BEEF-vdW on rescaled rev-vdW-DF2 geometries gives Br in place of one Si atom 4.6 Å below the Si/Ti-terminated C54-TiSi2(131) surface (axes a < b < c) (remark: the same calculation in rev-vdW-DF2 missed its lab check on pure metals) a substitution energy (Br taken from gaseous HBr minus ½ H2, Si returned to solid Si) of 2.15 eV. r2SCAN+rVV10 on rescaled rev-vdW-DF2 geometries predicts that Ga substituting for one N atom 4.3 Å below the (100) surface of TiN (remark: the same calculation in rev-vdW-DF2 missed its lab check on pure metals) has a substitution energy (Ga taken from gaseous GaH3 minus 3/2 H2, N returned to gaseous NH3 minus 3/2 H2) of 5.36 eV. r2SCAN+rVV10 on rescaled rev-vdW-DF2 geometries gives Rh in place of one Mo atom 0.7 Å below the Mo(111) surface (remark: the same calculation in rev-vdW-DF2 missed its lab check on pure metals) a substitution energy (Rh taken from solid Rh, Mo returned to solid Mo) of -0.14 eV and a segregation energy (from the like site 5.2 Å deep, negative if this site is favored) of -0.85 eV. BEEF-vdW on rescaled rev-vdW-DF2 geometries gives substitutional As at the Ti site 0.8 Å below the Si/Ti-terminated TiSi(210) surface (cell axes ordered b < c < a, As displaced from the lattice site after relaxation) (remark: the same calculation in rev-vdW-DF2 missed its lab check on pure metals) a substitution energy (As taken from gaseous AsH3 minus 3/2 H2, Ti returned to solid Ti) of 1.64 eV and a segregation energy (from the like site 5.1 Å deep, negative if this site is favored) of -1.62 eV. r2SCAN+rVV10 on rescaled rev-vdW-DF2 geometries predicts that a single substitutional Ge impurity in the surface plane of Ti(0001) (remark: the same calculation in rev-vdW-DF2 missed its lab check on pure metals; magnetic, but relaxed without spin) has a substitution energy (Ge taken from solid Ge, Ti returned to solid Ti) of -2.46 eV and a segregation energy (from the like site 4.5 Å deep, negative if this site is favored) of -0.74 eV. RPBE on rescaled rev-vdW-DF2 geometries predicts that substitutional Sc at the Cu site 3.5 Å below the Al-terminated θ-CuAl2(001) surface (scandium relaxes away from the ideal site) (remark: the same calculation in rev-vdW-DF2 missed its lab check on pure metals; in this small cell a structure with slid planes lies lower) has a substitution energy (Sc taken from solid Sc, Cu returned to solid Cu) of 1.25 eV. BEEF-vdW on rescaled rev-vdW-DF2 geometries gives antimony replacing one tantalum atom 0.6 Å below the nitrogen-terminated (10-11) face of ε-phase TaN (antimony relaxes away from the ideal site) (remark: the same calculation in rev-vdW-DF2 missed its lab check on pure metals; metastable, as a structure with a displaced host atom lies lower) a substitution energy (Sb taken from gaseous SbH3 minus 3/2 H2, Ta returned to solid Ta) of 0.01 eV. RPBE on r2SCAN geometries predicts that platinum in place of an titanium atom in amorphous Ti42Si8N50 (mean of the per-site values) (remark: not checked against measurements; a learned potential made the glass) has a substitution energy (against bulk Pt and bulk Ti) of 2.70 eV.